Simulation summary

compound & space group & case & lab value & functional & calculated electronic band gap [eV] \\
\hline
Y$_8$CoIr$_3$Pd$_2$ intermetallic & Pm, #6 & - & - & HISS & 0.0 \\
titanium nickel tin sulfide TiNiSnS$_3$ & P2$_1$/m, #11 & ultrathin sheet, N = 3 layers & - & LDA & 0.0 \\
Sc4C2SSe & P-6m2 & (11-20) surface, 6.9 Å film & - & r²SCAN & 1.2 \\
lead tin oxide Pb$_3$SnO & Pm-3m, #221 & - & - & r²SCAN & 0.0 \\
barium scandium copper selenide BaScCuSe$_3$ & P2$_1$/m, #11 & - & - & HSE06 & 1.3 \\
Mg$_2$PtSn intermetallic & P6$_3$/mmc, #194 & (11-20) face, 11.5 Å thick layer & - & PBEsol & 0.0 \\
Ta$_{10}$W$_8$CoRu intermetallic & I4/mmm, #139 & - & - & r2SCAN+rVV10 & 0.0 \\
ordered Ba$_{0.5}$Sr$_{0.5}$ & - & (001)-oriented film, roughly 10 Å in thickness, outermost Sr sites occupied by Ca & - & PBEsol & 0.0 \\
Au$_4$Al intermetallic & Cmmm, #65 & - & Au4Al (cubic): band gap 0 eV (metallic, no gap) & r²SCAN & 0.0 \\
niobium ruthenium germanide NbRuGe & P-6m2, #187 & (11-20) face, 10.6 Å thick layer & - & PBEsol & 0.0 \\
NiZnAs & P4/nmm & (001) surface, 22.1 Å film & - & r²SCAN & 0.0 \\
Sc3CuAl2 & - & (101) film, about 12 Å thick ({310} on the underlying cubic axes), with Mg for the outermost Al & - & r²SCAN & 0.0 \\
SnGe$_3$Si$_9$C & Cm, #8 & - & - & HSE06 & 0.0 \\
TiIrP & P-62m & (10-10) surface, 10.7 Å film & - & vdW-DF2 & 0.0 \\
La$_8$PdSn$_2$ intermetallic & - & (001)-oriented film, thickness: approx. 13 Å, indexing: ordered cell & - & PBEsol+SOC & 0.0 \\
Mg4Sc5Al & P4/mmm & - & - & HSE06 & 0.0 \\